Calculated properties

When gaseous Ag(Me-amd)⁺ (doublet, cation of: (N,N'-dimethylacetamidinato)silver) is calculated with ωB97X-D3(BJ), the stockholder (Hirshfeld) charge on Ag is 0.58 e, the Hirshfeld charge on the N,N'-dimethylacetamidinato ligand is 0.42 e, the Ag Hirshfeld spin population is 0.01 and the Hirshfeld spin population on the N,N'-dimethylacetamidinato ligand is 1.